Calculated properties

[DFT (r2SCAN)] UNi2Si2 (space group I4/mmm): Ni–Si nearest-neighbor distance = 2.30 angstrom, U–Ni nearest-neighbor distance = 3.07 angstrom